* NbV₁₅ (space group Cmmm): PET-OMat-S (machine-learned potential) (remark: without LO-TO splitting) ω_max(Γ) 260 1/cm
* NbTaN₂ (space group Imm2): vdW-DF2 average electron effective mass 0.52 m₀
* Sn₂NbTaY₂ (space group P-4m2): SCAN ΔH_f -0.52 eV per atom
* PdPt₂NiSc₄ (space group R-3m): WC calculated E_g 0.00 eV
* Fe₃YBa₂O₈ (space group P4/mmm), -2.25% biaxial strain parallel to (100): r²SCAN near-Fermi-level density of states (DOS, window half-width ≈ 0.4 eV) 0.192 states/eV per atom, spin polarization near E_F -46.53 %, max. atomic spin moment m_s 4.023 μB, mean in-plane stress (negative in compression) -4.578 GPa; vs experimental value: unstrained Fe3YBa2O8 (P4/mmm): ordered moment 3.8 μB (for Fe, 10 K, neutron diffraction)
* B2 USb: GGA-PBEsol near-Fermi-level density of states (DOS, window half-width ≈ 0.2 eV) 2.452 states/eV per atom, average electron speed at the Fermi level 1.188 10⁵ m/s, spin polarization near E_F 82.26 %, Hill-averaged shear modulus G_H 30.67 GPa, E_VRH 82.98 GPa, max. atomic spin moment m_s 2.321 μB; vs experimental value: USb (Fm-3m): ordered moment 2.73 μB (for U)
* Zr4Ti4CdAg3 (space group I4mm): HSE ΔH_f -0.05 eV per atom
* delafossite CuInO2 (space group R-3m), +4.5% shear strain between [1-100] and [11-20]: optB86b-vdW average electron effective mass 0.49 m₀
* Mg₂Ge (space group P4/nmm): LAK V/N 20.5 Å^3/atom
* Na₃Ba₃As₂Bi (space group P-62m), 1.5 GPa: HSE V/N 30.7 Å^3/atom
* Pd₃Y₂In (space group P4/mmm): GGA-PBEsol V/N 19.6 Å^3/atom
* ZrV₃S₃Se₅ (space group Cm), in the Hf₃ZrS₃Se₅ lattice: r2SCAN+D3(BJ) mean NN distance 2.464 angstrom, average V-site bond length (6 nearest neighbors) 2.527 angstrom
* β-Cr2N (space group P-31m), -2.4% uniaxial strain along [0001], other dimensions held: PBEsol+DMFT calculated E_g 0.00 eV; vs experimental value: unstrained Cr2N (P-31m): band gap 0 eV (metallic, no gap)
* IrAg₂BaF₈ (space group P2/m): GGA-PBEsol ΔH_f -1.88 eV per atom
* Na2AlBO4 (space group I-4): r²SCAN calculated E_g 5.52 eV
* ScZn₂LiO₄ (space group I-42m), in the LiZn₂GaO₄ lattice: r2SCAN0 calculated E_g 5.59 eV
* TiAlNaSe₄ (space group I-4): GGA-PBEsol average electron effective mass 0.90 m₀
* Re₂NbSe₂Te₄ (space group P3m1): optPBE-vdW V/N 26.2 Å^3/atom
* Mo2N (space group I41/amd), +2.4% uniaxial strain along [110], other dimensions held: r²SCAN mean NN distance 2.094 angstrom, shortest N–X distance (X in the first shell) 2.094 angstrom, longest center-to-vertex distance in the N coordination polyhedron 2.159 angstrom
* InPd₂Pr (space group Fm-3m): GGA-PBEsol density 9.932 g/cc, mean NN distance 2.941 angstrom, unit-cell edge length a 6.792 angstrom, average Pd-site bond length (8 nearest neighbors) 2.941 angstrom
* Y3Cd4Al2 (space group C2/m): GGA-PBEsol lowest ω_opt(Γ) (< 0 if imaginary) 42.35 1/cm
* Nb11Ta (space group Cmmm), at 3 GPa: MACE-MPA-0 (machine-learned potential) V/N 17.9 Å^3/atom
* Al₃Mn₄Hf₂ (space group P-3m1): PET-OMat-S (machine-learned potential) bulk modulus B_0 146 GPa
* Pt₂ZrSi₂ (space group I4/mmm), in the ZrNi₂Si₂ lattice: GGA-PBEsol mean NN distance 2.324 angstrom, average Pt-site bond length (4 nearest neighbors) 2.315 angstrom
* Cu₈Pt (space group I4/mmm): OFR2 near-Fermi-level density of states (DOS, window half-width ≈ 0.2 eV) 0.301 states/eV per atom
* InHgBr₄ (space group P-1), in the HgGaBr₄ lattice: TASK calculated E_g 3.21 eV
* C54 TiGe₂ (space group Fddd), +3% strain along [100], no Poisson relaxation: HSE near-Fermi-level density of states (DOS, window half-width ≈ 0.2 eV) 0.279 states/eV per atom, strain energy 9.842 meV/atom, uniaxial stress (+ tensile, − compressive) 6.500 GPa
* Co₅Ru (space group P-62m): GGA-PBEsol V/N 10.7 Å^3/atom
* YC2 (space group C2/m): HSE near-Fermi-level density of states (DOS, window half-width ≈ 0.2 eV) 0.069 states/eV per atom
* gamma-MgH₂ (space group Pbcn): PBE0 calculated E_g 5.47 eV
* SnCo₂Fe (space group P4/mmm), -1.6% biaxial strain parallel to (001): r²SCAN V/N 13.2 Å^3/atom
* C2H6Cl5TaTe (space group Cmc21), at 3 GPa: r2SCAN+D3(BJ) m_h* (harmonic average over directions) 1.328 m₀